DFT results

The reaction C2H5O* → C2H4 + O* + H* at a full inhibitor layer of ethanol (bound by EtOH → C2H5O* + ½ H2; 6.7 per nm²) on TiN (100), bare (1.78 nm² cell) was studied in optB88-vdW//r2SCAN+rVV10 (remark: r2SCAN+rVV10 missed its lab check on layers' densities and losses), where its activation energy (E_act) equals 2.11 eV, its reaction energy to the adsorbed products equals 1.59 eV, its ΔE_rxn to the separated products equals 1.95 eV and its desorption energy of the gaseous by-product equals 0.35 eV.

Within transition-state theory on rev-vdW-DF2//r2SCAN+rVV10, the reaction CH3S* → CH3* + S* at a full inhibitor layer of methanethiol (bound by MeSH → CH3S* + ½ H2; 8.1 per nm²) on clean tungsten (110) surface (1.48 nm² cell) (remark: r2SCAN+rVV10 missed its lab check on layers' densities and losses; a higher saddle may lie on the way; other bonds change too; the product can fall back, so it assumes a further step that takes 1 s; the products may lie far above their lowest places; with estimated vibrations) is found to have a log10 of net reaction events per site per second at 150 °C, disregarding competing reactions of -1.6, a log10 of net reaction events per site per second at 250 °C, disregarding competing reactions of -1.4, a log10 of net reaction events per site per second at 350 °C, disregarding competing reactions of -1.2 and a log10 of net reaction events per site per second at 450 °C, disregarding competing reactions of -1.1.